NiMn2Se4 (C2/m) by r2SCAN → C44 26.9 GPa, C55 32.1 GPa, C66 29.6 GPa, C15 -6.5 GPa, C25 0.7 GPa, C35 -0.9 GPa